Within B2GP-PLYP-D3(BJ)//ωB97X-D3(BJ), gaseous GaH(OEt) (name: ethoxohydridogallium) (remark: not checked against measurements) is found to have a vertical ionization energy of 7.93 eV, an adiabatic ionization energy of 6.86 eV, a vertical electron affinity of 0.96 eV, an adiabatic electron affinity of 1.46 eV and an anion vertical detachment energy of 1.88 eV.